Ag2Al2Se3S (C2), Al vacancy; HSE06; transition level above valence band (+3/+2) 0.10 eV; transition level below conduction band (+3/+2) 2.40 eV; transition level above valence band (0/-1) 0.83 eV; transition level below conduction band (0/-1) 1.67 eV; transition level above valence band (-1/-2) 1.55 eV; transition level below conduction band (-1/-2) 0.95 eV
palmierite (potassium lead sulfate), substitutional chlorine impurity at the oxygen site (Cl_O), Wyckoff site 6c, atomic coordinates 0, 0, 0.33; HSE06; transition level above valence band (+1/-1) 3.02 eV; transition level below conduction band (+1/-1) 3.05 eV
indium gallium zinc oxide (ZnInGaO4) (Cmcm, orthorhombic), substitutional silicon impurity at the gallium site (Si_Ga); r2SCAN with HSE06 band edges; transition level above valence band (+1/0) 2.72 eV; transition level below conduction band (+1/0) 0.02 eV
BaSrCu2Se2F2 (P4mm, tetragonal), substitutional vanadium impurity at the copper site; r2SCAN with HSE06 band edges; transition level above valence band (+2/+1) 0.63 eV; transition level below conduction band (+2/+1) 1.90 eV; transition level above valence band (+1/0) 1.57 eV; transition level below conduction band (+1/0) 0.96 eV; transition level above valence band (0/-1) 1.94 eV; transition level below conduction band (0/-1) 0.59 eV